Calculated properties

Task: estimate the r²SCAN result for pyrochlore Ti2Y2O7 (Fd-3m).
Answer: net magnetic moment μ 0.00 μ_B/atom